Computed values

HSE06 hybrid DFT run on Sr2MgRhO6 (strontium magnesium rhodium oxide) [I4/m], (100) face, film 8.3 angstroms in thickness (remark: not the ground state) finished: total magnetic moment per atom = 0.30 μB per atom
optB88-vdW run on intermetallic Ni4Cu3 [I4/mmm] finished: total magnetic moment per atom = 0.25 μB per atom
DFT (PBEsol) run on intermetallic NiPt [I41/amd], (001) face, film 9.5 angstroms in thickness finished: total magnetic moment per atom = 0.53 μB per atom
r2SCAN meta-GGA run on intermetallic Pd3Ni, (0001) film, thickness of about 9 Å, with substitution of the outermost Pd by Pt finished: total magnetic moment per atom = 0.52 μB per atom
HSE06 hybrid DFT run on HfTi2VO8 (hafnium titanium vanadium oxide) [Immm], (010) face, film 9.8 angstroms in thickness finished: total magnetic moment per atom = 0.08 μB per atom
PBEsol+SOC run on OsO2Cl2 [I4/mmm], sheet, 2 layers (remark: doubtful) finished: total magnetic moment per atom = 0.00 μB per atom
r2SCAN meta-GGA run on CoPdNi4B2 [Pm] finished: total magnetic moment per atom = 0.29 μB per atom
r2SCAN meta-GGA run on orthorhombic GeMnNi, (010) face, film 5.4 angstroms in thickness finished: total magnetic moment per atom = 1.40 μB per atom
HSE06 hybrid DFT run on NdCoSi3 [I4mm] finished: total magnetic moment per atom = 0.60 μB per atom
HSE06 hybrid DFT run on intermetallic Fe3NiGa12 [Amm2] finished: total magnetic moment per atom = 0.12 μB per atom
HISS run on MnAl [P4/mmm] finished: total magnetic moment per atom = 1.73 μB per atom
DFT (PBEsol) run on Nb2AlCo5 [C222] finished: total magnetic moment per atom = 0.20 μB per atom
r2SCAN meta-GGA run on intermetallic MnPt4Fe5 [P4/m] finished: total magnetic moment per atom = 2.05 μB per atom
HSE06 hybrid DFT run on intermetallic RuCo4Ni3 [Pmm2], (110) face, film 8.1 angstroms in thickness finished: total magnetic moment per atom = 1.52 μB per atom
HSE06 hybrid DFT run on intermetallic Co5Pd2 [C2/m] finished: total magnetic moment per atom = 1.47 μB per atom
HSE06 hybrid DFT run on Sr2FeNbO6 [P21/c], (010) surface, 11.1 Å film (remark: not the ground state) finished: total magnetic moment per atom = 0.50 μB per atom
r2SCAN meta-GGA run on K2AuCoO4 (potassium gold cobalt oxide) [Amm2], (010) face, film 4.4 angstroms in thickness finished: total magnetic moment per atom = 0.25 μB per atom
r2SCAN meta-GGA run on V3PO7 [R3m], (11-20) surface, 4.0 Å film finished: total magnetic moment per atom = 0.55 μB per atom
HSE06 hybrid DFT run on BaAgSb, (100) film, about 7 Å thick (on the ordered crystal's own axes), with Cu for the outermost Ag finished: total magnetic moment per atom = 0.05 μB per atom
r2SCAN meta-GGA run on intermetallic Fe8Pt [I4/mmm], (100) face, film 12.8 angstroms in thickness finished: total magnetic moment per atom = 2.54 μB per atom
r²SCAN-L run on Ba2MoWO6 [Fm-3m] finished: total magnetic moment per atom = 0.20 μB per atom
PBEsol+SOC run on Fe6BSiGe [P-6] finished: total magnetic moment per atom = 1.36 μB per atom
HSE06 hybrid DFT run on Nb5WMn4 [P4/mmm], (101) surface, 9.0 Å film finished: total magnetic moment per atom = 0.48 μB per atom
r2SCAN meta-GGA run on Fe2Co3Ge (iron cobalt germanide) [P-3m1], (10-10) face, film 6.9 angstroms in thickness finished: total magnetic moment per atom = 1.82 μB per atom
r2SCAN meta-GGA run on CuV2O6 (copper vanadium oxide) [P-1] finished: total magnetic moment per atom = 0.11 μB per atom
DFT (PBEsol) run on CaFePC [P4/nmm] finished: total magnetic moment per atom = 0.19 μB per atom
r2SCAN meta-GGA run on CmCl3 [P63/m], (0001) face, film 6.2 angstroms in thickness finished: total magnetic moment per atom = 1.75 μB per atom
r2SCAN meta-GGA run on Ag2FeS3SeSn [Pmn21] (remark: not the ground state) finished: total magnetic moment per atom = 0.50 μB per atom
r2SCAN meta-GGA run on Sc2MnNiO6 [P21/c], (010) surface, 5.3 Å film (remark: not the ground state) finished: total magnetic moment per atom = 0.50 μB per atom
HISS run on intermetallic Sc5MnCu4 [P4/mmm], (101) face, film 12.5 angstroms in thickness finished: total magnetic moment per atom = 0.28 μB per atom
HSE06 hybrid DFT run on HoAgTe2 [P-421m] finished: total magnetic moment per atom = 1.00 μB per atom
HSE06 hybrid DFT run on Sm2CN2O2 [P-3m1] finished: total magnetic moment per atom = 1.43 μB per atom